Q: What does r2SCAN+rVV10, corrected for spin-orbit coupling give for MoSi2-type Hf2Cu (I4/mmm)?
A: The E_form is -0.16 eV per atom.

Task: estimate the BLYP result for Bi2Sr2O5 (Pnma).
Answer: E_form -2.06 eV per atom